Calculated properties

transition-state theory on rev-vdW-DF2//r2SCAN+rVV10 predicts that HfCl4 adsorbed on a full inhibitor layer of acetylacetone (enol) (bound by Hacac + OH* → C5H7O2* + H2O; 3.3 per nm²) on amorphous HfO2 with 6.7 OH per nm² (1.19 nm² cell, gas at 10 Pa) (remark: not checked against measurements; one patch of a glass that a learned potential made; the adsorbed precursor has a lower state, perhaps behind a barrier; with estimated vibrations) has a lg θ_eq for molecular adsorption at 250 °C, with no reactions considered of -9.7. r2SCAN+rVV10 gives the reaction C4H11O3Si* + H2 → Si(nBu)(OH)3 + H* at a full inhibitor layer of butyltrihydroxysilane (bound by Si(nBu)(OH)3 → SiC4H11O3* + ½ H2; 5.4 per nm²) on bare (110) face of tungsten (lateral cell area: 1.48 nm²) (remark: this method missed its lab check on layers' densities and losses) an energy of the adsorbed products relative to the separated reactants of 1.05 eV, an energy of the separated products relative to the separated reactants of 2.57 eV, a reaction energy including product desorption, relative to the separated reactants, with the surface annealed of 2.13 eV and an E_des of the gaseous product of 1.52 eV.